Simulation summary

Mo substituting for Al at the Σ5 (210)[001] symmetric tilt grain boundary in L12 Al3Sc, substituting for Al 1.3 Å from the boundary plane, one solute atom per 1.12 nm²
functional: r2SCAN
remark: not checked against measurements
segregation energy from a substitutional site in bulk Al3Sc (negative if bound): 0.20 eV

Co on the Al site at the coincidence interface between Al3Sc(111) and O-terminated α-quartz SiO2(0001), substituting for Al 1.3 Å from the interface plane, one solute atom per 0.87 nm², matched at 3:4 surface cells, rotated by 30°, SiO2 strained by 1.7% and 1.7%
functional: r2SCAN
remark: not checked against measurements; an idealized interface, with no sites tried inside the SiO2; the partner has distorted; a lower structure may exist
segregation energy from a substitutional site in bulk Al3Sc (negative if bound): -0.09 eV

S on the Sc site at the coincidence interface between Al3Sc(111) and Ti-terminated TiN(111), one solute atom per 0.87 nm², matched at 1:4 surface cells, rotated by 0°, TiN strained by -3.4% and -3.4%
functional: RPBE
remark: not checked against measurements; an idealized interface, with no sites tried inside the TiN
segregation energy from a substitutional site in bulk Al3Sc (negative if bound) (most stable site): -2.03 eV